Computed values

crystal & symmetry & system & method & remark & result \\
\hline
ZnInGaO4 & R3m & Na on Zn's site & DD-RSH-CAM & a lower state may be missing; a further charge may be stable; this method missed its lab check & lower limit of the stable charge states -1 e \\
the aqueous equilibrium [Ru(H2O)6]³⁺ + C3H4N2 ⇌ [Ru(C3H4N2)(H2O)5]³⁺ + H2O & - & ligand, in any protonation state: pyrazole & PBE0-D3(BJ)/SMD//B3LYP-D4 with no outer waters & the same calculation in ωB97M-V/SMD missed its lab check; the method's mean absolute error on like measurements is 8.8 log units & decadic logarithm of the complexation constant at 25 °C 11.3 \\
monoclinic HfO2 & P21/c & Ni on Hf's site, charge +1, spin 1/2, about C1 symmetry, nucleus: O with 3 Hf at 2.03 to 2.16 Å, 3.01 Å from the atom with the most spin & DD-PBE0 on HSE06 geometries & a lower, rearranged state exists; the ground state is unsure & isotropic part of the ¹⁷O hyperfine tensor -2.84 MHz; ¹⁷O dipolar hyperfine coupling T (A∥ = a$_{iso}$ + 2T) -3.57 MHz; ¹⁷O C$_Q$ -1.04 MHz; Voronoi atomic spin population ρ 0.019 electrons \\
loss of O⁻ from GeOI$_2$ on gas-phase electron attachment to leave neutral GeI$_2$ & - & - & PBE0-D3(BJ)//ωB97X-D3(BJ) & not checked against measurements & 0 K thermochemical threshold energy 2.04 eV \\
θ-tantalum(III) nitride & #187 & Sn replacing Ta (SnTa) & r2SCAN & not checked against measurements & Ω$_{rel}$ 4.5 Å³; formation energy sensitivity to equibiaxial tensile strain in the (001) plane, ∂E$_{form}$/∂ε -81 meV/%; slope of defect formation energy vs. axial tensile strain, uniaxial stress in the [100] direction -29 meV/% \\
amorphous In-Zn-O (In:Zn = 1:3) containing one interstitial O$_2$ molecule & - & void-adjacent site whose q = 0 configuration is triplet O$_2$ bound end-on to Zn, O–Zn = 2.47 Å, distal O not metal-bound & HSE06 (relaxed in HSE06) & a learned potential made the glass; not checked against measurements, and a related check on crystals missed; one site in one model; includes a lasting rearrangement of the glass & E$_{CBM}$ - E(0/2-) 0.37 eV; E$_{CBM}$ - E(-/2-) 0.22 eV \\
periclase (magnesium monoxide) & - & Au replacing Mg (AuMg), energetically preferred configuration in each charge state & DD-r2SCAN & the supercell may bias an open shell's anisotropy; not checked against measurements & biaxial strain coefficient of the defect formation energy ((001) plane, tensile positive), lowest value over all orientations, charge state 0 -217 meV/%; maximum dE_f/dε over defect orientations for biaxial tensile strain in the (001) plane, charge state 0 -43 meV/%; rate of change of the formation energy with uniaxial-stress tensile strain along [110], q = 0, lowest value over orientations -102 meV/%; strain derivative of the defect formation energy for uniaxial stress along [110] (tensile strain positive), charge state 0, maximum over defect orientations -20 meV/% \\
one additional O atom incorporated in an amorphous Al$_{60}$Ti$_{40}$ matrix & - & average over simulation cells, without tunneling correction & RPBE + harmonic transition-state theory on rescaled r2SCAN geometries and vibrations & not checked against measurements; for H in metallic glasses such barriers are mostly above the measured ones; a learned potential made the glass; may be off by several orders of magnitude & common logarithm of the diffusion coefficient D (m² s⁻¹) at 25 °C -34.9; common logarithm of the diffusion coefficient D (m² s⁻¹) at 100 °C -29.2; common logarithm of the diffusion coefficient D (m² s⁻¹) at 400 °C -19.1 \\
gas-phase ligand exchange Ru(EtCp)(dmpd) + Al(CH3)3 → Ru(dmpd)(CH3) + Al(EtCp)(CH3)2 & - & dmpd: 2,4-dimethylpentadienyl & ωB97X-D3(BJ) & - & singlet TS entropy with respect to the isolated reactants (step 1 of 2, 298 K, 1 bar) -205.1 J/(mol K); ΔZPE‡ relative to separated reactants (singlet path, step 1 of 2) 3.8 kJ/mol \\
SiO$_2$(101) (α-cristobalite, single SiOH: 4.9 nm⁻²) & - & C atom (bonded to 3 H and C; one of 4 alike) of intact adsorbed Hf(OEt)4, adsorbed at an areal density of 0.61/nm² & r2SCAN ΔSCF on r2SCAN+rVV10 geometries & its lab check passed, but had no case like this; at best metastable, as a reacted form is lower & carbon 1s ionisation energy referred to the adsorbate-free surface's vacuum level after calibration against a single measured line 290.11 eV \\
SiH2F adsorbed on Si-terminated NbSi2(10-12) & - & - & r2SCAN+rVV10//rev-vdW-DF2 & the same calculation in rev-vdW-DF2 missed its lab check & ΔE$_f$ (vs. HF(g), SiH$_4$(g), H$_2$(g)) -2.11 eV \\
gas-phase dissociative electron attachment e⁻ + SH(OMe) → S(OMe) + H⁻ & - & - & ωB97M-V//ωB97X-D3(BJ) & not checked against measurements & 0 K thermochemical threshold energy 2.49 eV \\
diamond (carbon) & - & interstitial H atom next to an interstitial H atom (H$_{i}$–H$_{i}$), energetically preferred configuration in each charge state & r2SCAN & - & P$_{min}$ (q = 0), lowest principal value of the elastic dipole tensor P$_{ij}$ (P > 0 for expansion) 13.1 eV; intermediate eigenvalue of the elastic dipole tensor in charge state 0 (positive for lattice expansion) 13.1 eV; elastic dipole tensor, max. principal value (q = 0, > 0 for expansion) 39.2 eV \\
free-standing (110) slab of tetragonal (P42/nmc) Hf$_{0.5}$Zr$_{0.5}$O$_2$ with 6 cation layers & - & indices based on a 3.6 × 3.6 × 5.2 Å unit cell, alternating Hf/Zr layers, 2 NH substituted for O per 26 Å² on each side & r2SCAN+rVV10 & the same calculation in HSE06 missed its lab check; it may have no barrier to the lower form; sensitive to the arrangement of H; only metastable; the k-mesh can miss a band edge & IE from the bulk valence band edge (two-face mean) 6.08 eV \\
amorphous 4:2:3 indium-gallium-zinc oxide & - & O atom (bonded to 2 In and 2 Ga at 1.92 to 2.18 Å), pristine structure from quench run 1 & LAK on r2SCAN geometries & such values missed their lab check; a learned potential made the glass & oxygen-17 quadrupolar coupling C_Q 2.69 MHz \\
NH$_2$/NH-terminated β-Si$_3$N$_4$(0001) (6.0 NH$_2$ nm⁻², 6.0 NH nm⁻²) & - & reaction N-H* + SiCl4 → N-SiCl3* + HCl (first ligand exchange), 1.50 nm² simulation cell & transition-state theory on HSE06-D3(BJ)//r2SCAN+rVV10 & r2SCAN+rVV10 missed its lab check on barriers; a lower path may exist & log₁₀ of the rate of crossing the barrier from the gas, per free site, in s⁻¹, at p = 1 Torr and T = 200 °C 4.2; log₁₀ of the rate of crossing the barrier from the gas, per free site, in s⁻¹, at p = 1 Torr and T = 300 °C 3.6; log₁₀ of the rate of crossing the barrier from the gas, per free site, in s⁻¹, at p = 1 Torr and T = 400 °C 3.1; log10[k(100 °C)/s⁻¹], starting from the adsorbed state 9.8; log10[k(200 °C)/s⁻¹], starting from the adsorbed state 10.4; log10[k(300 °C)/s⁻¹], starting from the adsorbed state 10.8 \\
gas-phase reaction Pt(MeCp)Me3 + H2O → Pt(MeCp)Me2(OH) + CH4 & - & - & r2SCAN-D4//PBE0-D3(BJ) & not checked against measurements; the barrier from the reactants' complex may be much higher & ΔH^‡ at 298 K for one step, referenced to isolated reactants 142.1 kJ/mol \\
bare (111) face of copper & - & reaction Ru(tmm)(CO)3 → Ru(tmm)(CO)2* + CO* (Ru(tmm)(CO)3 = tricarbonyl(trimethylenemethane)ruthenium) at a full inhibitor layer of ethanol (bound by EtOH → C2H5O* + ½ H2; 4.7 per nm²), A = 1.48 nm², P = 10 Pa & transition-state theory on rev-vdW-DF2//r2SCAN+rVV10 & not checked against measurements; the inhibitors move aside, over an unknown barrier; the product can fall back, so it assumes a further step that takes 1 s; the top may be a constrained point on the way into the layer; with estimated vibrations & common logarithm of the net per-site reaction rate in s⁻¹ at 150 °C, competition from other reactions ignored -22.5; common logarithm of the net per-site reaction rate in s⁻¹ at 250 °C, competition from other reactions ignored -20.8; common logarithm of the net per-site reaction rate in s⁻¹ at 350 °C, competition from other reactions ignored -19.5 \\
W(110) (clean surface) & - & ordered monolayer of the sulfonic acid C8H18O3S (R-SO3H → RSO3* + ½ H2, R = octyl), molecular coverage 3.54 nm⁻², 1 per periodic cell & rev-vdW-DF2 & not checked against measurements & ΔE$_{rxn}$ per molecule (vs uncoated surface + gas, negative if favourable) -2.94 eV; monolayer formation energy per unit area from the uncoated surface and the gas (negative if favourable) -10.4 eV/nm²; work function of the bare surface 5.11 eV \\
AlMe3 adsorbed on Si0.5Ge0.5(100)-(2×1), with one H on each dimer atom & - & undissociated, 0.82 molecules/nm² & rev-vdW-DF2//r2SCAN+rVV10 & not checked against measurements; one random arrangement of the alloy; at best metastable, as a reacted form is lower in r2SCAN+rVV10 & adsorption energy referenced to ½ (AlMe3)2 -0.07 eV \\
gas-phase reaction Ga(tBu)Cl2 → GaHCl2 + Me2C=CH2 & - & - & transition-state theory on ωB97M-V//PBE0-D3(BJ) & not checked against measurements & base-10 logarithm of the high-pressure limiting rate constant (in s⁻¹) at 200 °C -9.5; base-10 logarithm of the high-pressure limiting rate constant (in s⁻¹) at 300 °C -5.6; base-10 logarithm of the high-pressure limiting rate constant (in s⁻¹) at 400 °C -2.9 \\
the reaction MoO(N(CH3)2)* → Mo(N(CH3)2)* + O* on Mo(110) & - & - & optB88-vdW//rev-vdW-DF2 & the same calculation in rev-vdW-DF2 missed its lab check; no saddle, as the path falls straight to the products & energy barrier of the proposed pathway from the adsorbed reactant 0.38 eV \\
gas-phase reaction Rh(MeCp)(chd) + NH3 → Rh(NH2)(chd) + MeCpH & - & chd: 1,3-cyclohexadiene & CCSD(T)//PBE0-D3(BJ) & not checked against measurements & ΔH$_{rxn}$ at 298 K 209.3 kJ/mol \\
cleavage of the NbH$_3$–H bond in gas-phase NbH$_4$ & - & - & r2SCAN-D4//ωB97X-D3(BJ) & not checked against measurements; a structure keeps a stray imaginary mode & bond dissociation energy D_0 2.70 eV \\